PBEsol ΔSCF on r²SCAN+rVV10 geometries run on AlN(10-10), with one OH on each top Al and one H on each top N, Al atom (bonded to 2 C and Cl, and to O of the surface) of intact adsorbed AlMe2Cl, coverage 1.08 per nm² (remark: its lab check passed, but had no case like this; the surface is metastable, as it has a lower form) finished: aluminum 2p3/2 core-electron binding energy shift (ΔCEBE) from the same level in the substrate = -0.35 eV
r²SCAN ΔSCF on r²SCAN+rVV10 geometries run on hydroxylated α-Al2O3(0001), with 15.3 bridging OH per nm², Al atom (in C4H10AlO; bonded to O and C, and to 2 O of the surface) of the adsorbed product of the step O-AlEt2* + H2O2 → O-AlEt(OEt)* + H2O (earlier: AlEt3 monomer binds at O-H and loses Et as C2H6), coverage 0.73 per nm² (remark: not checked against measurements; the product may have lower forms) finished: ΔE_B(Al 2p3/2) vs. gas-phase Al(C2H5)3 (Al bonded to 3 C) = -1.51 eV, initial-state part of the Al 2p3/2 shift (relative to Al bonded to 3 C in gaseous AlEt3) = -0.78 eV, final-state (screening) part of the Al 2p3/2 shift (relative to Al bonded to 3 C in gaseous AlEt3) = -0.73 eV